When the band of the rock of CH2 bonded to C and N (the lower in wavenumber of 2 such; 2 modes per cell) at the reacting site after the step O-H* + SiMe3(NC4H8) → O-SiMe2(NC4H8)* + CH4 on amorphous SiO$_2$ with 4.1 OH/nm² (slab model with a cell area of 1.5 nm²) is calculated with r2SCAN+rVV10 (remark: such values missed their lab check in r2SCAN+rVV10; one small patch, and a learned potential made the glass; the product may have lower forms), the harmonic band position averaged over modes with intensities as weights is 969 1/cm.